First-principles data

Task: estimate the DFT (PBEsol) result for a Sn-on-Zr substitution in Ag3S8Zr3 (space group R-3m, no. 166) (1 in 6).
Answer: substitution energy E_sub 3.58 eV

Q: What does SCAN+rVV10 give for Mn substituting for Nb (3-fold site) in Ba5Nb4O15 (space group P-3m1) (1 in 4) (remark: doubtful: the cell isn't fully relaxed)?
A: The substitution energy E_sub is 5.57 eV.

Q: What does LAK give for a Pt-on-Al substitution in Al2Ru (space group Fddd, no. 70) (1 in 16) (remark: doubtful: it includes the strain energy of another functional's geometry)?
A: The substitution energy E_sub is 1.79 eV.

Task: estimate the AM05 result for a Sn-on-Al substitution in Ag7Al (space group Fm-3m, no. 225) (1 in 4) (remark: doubtful: it includes the strain energy of another functional's geometry).
Answer: substitution energy E_sub 0.25 eV

Task: estimate the DFT (r2SCAN) result for a Bi-on-Pb substitution in CuPbS3Y (space group Pnma, no. 62) (1 in 8).
Answer: substitution energy E_sub 1.86 eV

Q: What does hybrid DFT (HSE06) give for a Ni-on-Pt substitution in CaLaPt4 (space group F-43m, no. 216) (1 in 16)?
A: The substitution energy E_sub is 1.16 eV.

Q: What does MACE-MPA-0 (machine-learned potential) give for a Te-on-Sb substitution in CaHSbZn (space group R-3m, no. 166) (1 in 8)?
A: The substitution energy E_sub is -0.48 eV.

Task: estimate the DFT (LDA) result for a Sb-on-Te substitution (site 1 of 6) in Ge5Se2Sn3Te6 (space group Cm, no. 8) (1 in 18).
Answer: substitution energy E_sub 0.66 eV

Q: What does SevenNet-0 (machine-learned potential) give for a Ge-on-Al substitution (site 1 of 2) in Al3N7Sc4 (space group C2/m, no. 12) (1 in 9)?
A: The substitution energy E_sub is 2.55 eV.

Task: estimate the MACE-MPA-0 (machine-learned potential) result for a Ga-on-Ge substitution in Ag2GeLaSn (space group I4mm, no. 107) (1 in 5).
Answer: substitution energy E_sub -0.07 eV

Task: estimate the mBEEF result for a Ta-on-Hf substitution in HfIrRhSn (space group I-4m2, no. 119) (1 in 8) (remark: doubtful: it includes the strain energy of another functional's geometry).
Answer: substitution energy E_sub 1.63 eV

Q: What does BEEF-vdW give for a S-on-O substitution (next to 1 Mg, 2 Sn and 1 Zn) in MgO8Sn2Zn3 (space group C2/m, no. 12) (1 in 16) (remark: doubtful: it includes the strain energy of another functional's geometry)?
A: The substitution energy E_sub is 2.94 eV.

Task: estimate the r²SCAN+rVV10+SOC result for As substituting for Te in HfTaSe3Te (space group P3m1) (1 in 4) (remark: doubtful).
Answer: substitution energy E_sub 0.31 eV

Task: estimate the hybrid DFT (HSE06) result for a Cd-on-Ge substitution in orthorhombic Cu2GeSe3 (1 in 5).
Answer: substitution energy E_sub 0.20 eV

Q: What does rVV10 give for a vanadium-on-Mo substitution (site 2 of 2) in Mo2S6Ti (space group Cm, no. 8) (1 in 6)?
A: The substitution energy E_sub is -0.05 eV.

Task: estimate the hybrid DFT (HSE06) result for Cl substituting for Se (next to 2 Mo and 1 Sn) in a sheet of SnMoSe4 (1 in 24) (remark: doubtful: it includes the strain energy of another functional's geometry).
Answer: substitution energy E_sub -0.84 eV